At the GGA-PBEsol level, Y6Zn2AlIn3 (space group I4mm, no. 107) shows a density of electronic states g(E) within roughly 0.4 eV on either side of the Fermi level of 0.619 states/eV per atom.